1. GaN(0001), with three Cl for every four top Ga atoms, recoil ejection of N from the surface, kick along the outward normal to the N atom, which has 4 N-Ga bonds to the surface and lies 2.76 Å below the highest atom, 1.05 nm² cell at 0 K, one trajectory after a recoil of 12.44 eV: r2SCAN molecular dynamics force pulling the N back (at 4.2 fs) 3.96 eV/Å, force pulling the N back (at 8.77 fs) 4.36 eV/Å, force pulling the N back (at 13.06 fs) 4.39 eV/Å, force pulling the N back (at 19.04 fs) 4.20 eV/Å, force pulling the N back (at 26.53 fs) 3.40 eV/Å, force pulling the N back (at 36.09 fs) 2.01 eV/Å